Calculated properties

Calculations on Pt3Te5Se in R3, rhombohedral with LDA (remark: doubtful: it includes the strain energy of another functional's geometry) yield an enthalpy of mixing ΔH_mix from the P-3m1 end members PtSe2 and PtTe2 of 13.67 meV/atom.
Calculations on Pt3TeSe5 in R3 with PBE+D3(BJ) yield an enthalpy of mixing ΔH_mix from the P-3m1 end members PtSe2 and PtTe2 of 8.103 meV/atom.